MoOCl* decomposition to MoO* + Cl* over Mo/N-terminated β-Mo2N(001) by rev-vdW-DF2 (remark: this method puts whole depositions too far uphill) => reaction energy relative to isolated adsorbed species, without coadsorbate interactions 0.91 eV
beta-palladium chloride by rev-vdW-DF2 (remark: has imaginary modes) => energy difference E(Pnnm) − E(this phase) 0.035 eV per atom, energy difference E(P21/c) − E(this phase) 0.001 eV per atom
the gas-phase dissociation AuMe(PF3)⁻ → Au(PF3) + CH3⁻ by ωB97M-V//ωB97X-D3(BJ) (remark: not checked against measurements) => E_diss at 0 K 3.73 eV
copper (Cu) [Fm-3m], substitutional Ta-Cl pair (both on Cu sites), 108-site supercell, 4.01 Å apart, on lattice sites 3.57 Å apart, sharing no host neighbours by r2SCAN (remark: this method missed its lab check on indium's pairs in Cu and Ag; the interaction reaches far, so further shells and periodic images may matter) => binding energy Eb (positive values indicate an attractive interaction) -0.147 eV
4H-silicon carbide [P63mc], nearest-neighbor Al_Si–C_Si pair, 4H polytype, charge -1, C1 symmetry, local vibrational mode: the highest of 3, mostly of atoms other than the defect's C, in a phonon gap by r2SCAN (remark: its lab check passed, but had no case like this) => mode frequency (harmonic) 702 cm-1, harmonic frequency with ¹³C substituted for ¹²C at the defect C atom 701 cm-1
ScAl7N8 [Cm], point defect Cl_i, ordered phase of the alloy, optimal growth conditions for incorporation, Cl chemical potential -2.15 eV relative to its elemental reference by r²SCAN with HSE06 band edges (remark: a lower state may be missing; not converged with the cell's size; the host itself is unstable; the chemical potentials are unsure; not checked against measurements) => formation energy (charge +1, Fermi level at VBM) 5.43 eV, formation energy (charge 0, Fermi level at VBM) 7.70 eV, formation energy (charge -1, Fermi level at VBM) 10.76 eV, formation energy with the Fermi level at midgap 7.70 eV
3C-gallium(III) phosphide, point defect Zr_Ga, q = +1, defect density 1×10²⁰ cm⁻³, without phonon-carrier scattering by PBEsol (partly with r²SCAN force constants) + T-matrix and Boltzmann transport (remark: the same calculation in r2SCAN missed its lab check on dopants that give free carriers; the defect's scattering is probably a little low; from a small supercell, whose images affect the defect strongly) => phononic thermal conductivity kph at 200 K 47.4 W m⁻¹ K⁻¹, phononic thermal conductivity kph at 400 K 26.5 W m⁻¹ K⁻¹, phononic thermal conductivity kph at 600 K 19.0 W m⁻¹ K⁻¹
gaseous (tert-butylimido)tris(diethylamido)tantalum (Ta(NtBu)(NEt2)3), C atom (bonded to 3 H and C; C-C 1.53 Å; one of 3 alike), isolated molecular species by r²SCAN ΔSCF on r²SCAN+rVV10 geometries (remark: its lab check passed, but lacked some of these elements) => C 1s BE (vs. E_vac, one-point calibration to experiment) 289.68 eV, shift in C 1s core ionisation energy relative to carbon attached to 4 H in CH4 gas -1.16 eV, C 1s initial-state shift vs. C bound to 4 H in CH4(g) -0.05 eV, final-state relaxation contribution to the C 1s chemical shift from carbon bonded to 4 hydrogen atoms in the free CH4 molecule -1.11 eV
organosilicate glass (SiCOH) with 25% of the bridging O atoms replaced by CH2 (Si32C16O48H32 supercell), one NO molecule, transition-state structure in the ring of 7 Si and 7 O forming one cell's limiting constriction, whose centre lies 2.4 Å from the nearest atom of the undistorted network, shortest contact 2.57 Å from guest N to host O by r²SCAN+rVV10 (remark: the glass is a bond-switching model; the search can miss sites where the gas takes an electron or reacts) => highest harmonic vibrational wavenumber of the guest in the rigid glass 1990 cm-1, 2nd highest harmonic frequency from the guest-only partial Hessian 220 cm-1, ω_harm of the guest (3rd highest mode, fixed host) 190 cm-1, 4th highest guest harmonic frequency in the frozen-host approximation 170 cm-1, 5th highest guest harmonic frequency in the frozen-host approximation 90 cm-1
exposed (110) plane of ZrO2 in the polar orthorhombic Pca21 structure, polar axis c, with water at a chemical potential of -1.0 eV from a free molecule's energy at 0 K, lowest termination found by r²SCAN+rVV10 (remark: this method missed its lab check) => surface energy 0.97 J/m²
gas-phase dissociative electron attachment e⁻ + GaMe(OAc) → Ga(OAc)⁻ + CH3 by B2GP-PLYP-D3(BJ)//ωB97X-D3(BJ) (remark: not checked against measurements) => thermochemical onset at 0 K 1.05 eV
monolayer HfSe2 on a polar monolayer of α-In2Se3-type Ga2Se3, 1×1 on 1×1 cells, the polar layer strained to fit, the polar layer's dipole away from HfSe2, which lies on its sixfold side by HSE06 on r²SCAN+rVV10 geometries (remark: not checked against measurements) => valence band edge Ev at the zone centre relative to the vacuum above the top surface -6.106 eV, proportion of the valence-band-edge state localised in layer 1 from the bottom 0.00 %, proportion of the valence-band-edge state localised in layer 2 from the bottom 100 %, energy of the conduction band bottom at M with the top-side vacuum level set to zero -4.874 eV, CBM weight on layer 1 from the bottom 12 %, CBM weight on layer 2 from the bottom 88 %
Si nitride Si-N bond cleavage by OH⁻ (SiH(OH)2-NHSiH3 cluster, aqueous phase), extra explicit waters: 3, etchant: 1 M, mechanism: associative, path: alternative to the lowest found by LC-ωPBE-D3(BJ)/SMD//B3LYP-D4 (remark: this method missed its lab check; ωB97M-V's Si-N barriers are far below those from measured etch rates) => Gibbs energy of activation at 25 °C taken as the largest increase from the reactants or any preceding minimum 46.7 kJ/mol
adsorbed cyclo[CH2CH2CHCHCH] on the Si-terminated CoSi2(111) surface by r²SCAN+rVV10//rev-vdW-DF2 (remark: the same calculation in rev-vdW-DF2 missed its lab check) => formation energy w.r.t. CH4(g) + H2(g) 4.80 eV
bare alpha-Al2O3 (0001), C atom (in C9H24HfN3; bonded to 3 H and C; 2.9 Å above the adsorbate-free surface's top heavy atom) of the adsorbed product of the step Hf(NEtMe)4 → Hf(NEtMe)3* + NEtMe*, adsorbate coverage of 0.73 per nm² by r²SCAN ΔSCF on r²SCAN+rVV10 geometries (remark: its lab check passed, but had no case like this; the product may have lower forms) => C 1s core-electron binding energy (CEBE) from the adsorbate-free substrate's vacuum level on a scale anchored to one measured line 288.94 eV
an adlayer of NO on Al-terminated θ-CuAl2(001), 1.46 nm² cell by r²SCAN+rVV10//rev-vdW-DF2 (remark: not checked against measurements; the surface itself rearranges; lies above a mixture of thinner and denser layers in rev-vdW-DF2) => average adsorption energy per adsorbate at a coverage of 4.1 nm⁻² (negative if bound) -3.88 eV
Al(CH3CH(CH2)CH3)I(ad) dissociation to AlI(ad) + CH3CH(CH2)CH3(ad) over Al3Ta(110) with Al termination by optB88-vdW//rev-vdW-DF2 (remark: this method puts whole depositions too far uphill; the surface itself rearranges) => reaction energy relative to isolated adsorbed species, without coadsorbate interactions 0.54 eV
electron-induced dipolar dissociation of gaseous SiFClBrI into Br⁻ and SiFClI⁺ by PBE0-D3(BJ)//ωB97X-D3(BJ) (remark: not checked against measurements) => thermochemical onset at 0 K 8.49 eV
Cu2O(100) with 5.6 bridging OH/nm² (model of native copper oxide), reaction MoF6 → MoF5* + F*, 1.43 nm² slab cell, gas phase at 10 Pa by transition-state theory on HSE06-D3(BJ)//r²SCAN+rVV10 (remark: r2SCAN+rVV10 missed its lab check on sticking probabilities; a spin crossing wasn't calculated; a structure isn't fully relaxed; an electron probably moves on adsorption; its electronic state is in doubt; the adsorbed molecule is an ion; the product can fall back, so it assumes a further step that takes 1 s; with estimated vibrations) => log10 of the net rate per site in s⁻¹ at 150 °C, ignoring competing reactions -5.7, log10 of the net rate per site in s⁻¹ at 250 °C, ignoring competing reactions -4.9, log10 of the net rate per site in s⁻¹ at 350 °C, ignoring competing reactions -4.7, log10 of the net rate per site in s⁻¹ at 450 °C, ignoring competing reactions -5.5
CHCH(CH)O(a) → CHCH(C)O(a) + H(a) on the Ir(211) facet by harmonic transition-state theory on rev-vdW-DF2 (remark: this method missed its lab check on barriers) => log10 k_fwd (s⁻¹) at 200 °C 6.7, log10 k_fwd (s⁻¹) at 300 °C 7.9, log10 k_fwd (s⁻¹) at 400 °C 8.7, 300 °C reverse rate constant per site at unit coverages, log10(k/s⁻¹) 6.1
monoclinic β-Ga2O3 (C2/m) with 1.67% of the O atoms replaced by Cl (9.5×10²⁰ cm⁻³), periodic array of neutral dopants, site beside 3 Ga (1 of them tetrahedral), at the undoped r2SCAN lattice, no spin-orbit coupling by TASK on r²SCAN geometries (remark: not checked against measurements) => calculated bandgap of the undoped material 4.059 eV
elementary step CH3NH* + * → CH2NH* + H* on tetragonal MoSi2(112) with Si termination by RPBE//rev-vdW-DF2 (remark: not checked against measurements) => reaction energy relative to isolated adsorbed species, without coadsorbate interactions 0.46 eV
wurtzite-type AlN(0001) capacitor with Co-terminated CoSi2(001) electrodes at zero bias, 8 cation layers in the film, CoSi2 (CaF2 prototype) strained to the film's in-plane lattice, sharp-interface monodomain model by LDA on r²SCAN+rVV10 geometries (remark: the same calculation in HSE06 missed its lab check; an electrode reconstructed) => electron barrier height for polarization directed away from the interface 3.16 eV, n-type Schottky barrier with polarisation pointing towards the interface 1.87 eV, EF − EV at the interface that the polarisation points away from 1.12 eV, hole Schottky barrier height with polarization pointing toward the interface 2.42 eV
a-In-Ga-O (cation ratio In:Ga = 3:1), O atom (neighbours Ga at 1.88 Å (which has 4 O), In at 2.16 Å (6 O), In at 2.25 Å (5 O), In at 2.25 Å (6 O)), no defects, quench #3, broadening = 1 eV, energy calibrated to expt. ZnO peak by r²SCAN with half a core hole (remark: not checked against measurements; a learned potential made the glass) => O K-edge σ_abs at peak 1 of 2 0.96 Mb, X-ray absorption cross-section σ at the 2nd of 2 O K-edge peaks 1.32 Mb
atomic Cl adsorbed on AlN(0001), with three F for every four top Al atoms, 1.00 adsorbates per nm² by r²SCAN+rVV10 (remark: the slab has an unscreened polarization field; a bond of the surface opens) => net atoms-in-molecules (Bader) charge on the adsorbate -0.84 e, vacuum-level change caused by the adsorbate -0.45 eV, absolute Hirshfeld spin moment of the adsorbate 0.00 Bohr magnetons
La5Pb3P [P63/mcm], at the r2SCAN equilibrium geometry by HSE06 + Boltzmann transport with a constant mean free path (remark: the same calculation in r2SCAN missed its lab check; its Fermi surface is small, so slight doping could change this greatly; this method found a gap on its coarse mesh, which may be false; the mean Hall coefficient's sign depends on the scattering that is assumed) => ordinary RH at 295 K (H ∥ a, low-field limit, negative if electron-like) 78.7 ×10⁻¹⁰ m³/C, initial slope dρ_H/dB of the ordinary Hall resistivity at 295 K for B ∥ c (negative if electron-like) -310 ×10⁻¹⁰ m³/C, ordinary Hall coefficient R0 in the weak-field limit at 295 K, averaged over directions (negative for electron-like carriers) -50.9 ×10⁻¹⁰ m³/C
pair of neutral Se and Ir atoms in vacuum, lowest-lying state found, rV(r)/(Z_1Z_2) in atomic units by scalar-relativistic r²SCAN (remark: not checked against measurements; lacks spin-orbit coupling, which matters here) => interatomic screening function at 1.1 Å separation 0.00371, interatomic screening function at 1.2 Å separation 0.00248, interatomic screening function at 1.3 Å separation 0.00161, interatomic screening function at 1.4 Å separation 0.00101, interatomic screening function at 1.5 Å separation 0.000587, interatomic screening function at 1.6 Å separation 0.000292
otherwise H-terminated Si(001)-(2×1), reaction SiH2Cl* + H* → SiH2* + HCl(g) (elimination from an adsorbed fragment; the group's Cl leaves with the other site's H, and its Si atom bonds to that site) at neighbouring atoms of two dimers in one row (Ge-SiH2Cl and Ge-H), 2.36 nm² supercell by transition-state theory on RPBE//r²SCAN+rVV10 (remark: not checked against measurements) => log10(k/s⁻¹) from the start of the reaction path at 400 °C -5.1, log10(k/s⁻¹) from the start of the reaction path at 600 °C -0.9, log10(k/s⁻¹) from the start of the reaction path at 800 °C 1.8, log10(k/s⁻¹) from the start of the reaction path at 1000 °C 3.6
AlH(acac) adsorbate on Ni(111), acac: acetylacetonate by rev-vdW-DF2 (remark: this method missed its lab check) => formation energy taking Al(s), CH4(g), H2O(g) and H2(g) as the reference states 1.78 eV
amorphous InGaZnO4, O atom (neighbours Ga at 1.85 Å (which has 4 O), Zn at 2.01 Å (4 O), Ga at 2.09 Å (5 O), Zn at 2.21 Å (5 O); 3.75 Å from the defect) at an O vacancy (charge 0; the missing O was bonded to 2 In and 1 Zn; nearest metals In at 1.8 Å, In at 1.8 Å, Zn at 2.9 Å, Zn at 3.4 Å and Ga at 3.6 Å) by LAK on r²SCAN geometries (remark: such values missed their lab check; a learned potential made the glass) => electric quadrupole coupling constant C_Q of the O-17 nucleus -4.23 MHz, ηQ 0.64
the reaction CH3CH2CH2* → CH3CH2CH* + H* on Al-terminated Al3Ti(110) by r²SCAN+rVV10//rev-vdW-DF2 (remark: the same calculation in rev-vdW-DF2 missed its lab check) => activation barrier relative to the adsorbed reactant 0.98 eV
initially bare Rh(111), after adsorbing 12.1 H per nm², reaction H(g) → H(surface), 0.75 nm² cell by r²SCAN+rVV10 (remark: this method missed its lab check; its electronic state is in doubt; r2SCAN+rVV10's magnetism here may be an artefact) => mean reaction energy between zero coverage and this coverage -2.94 eV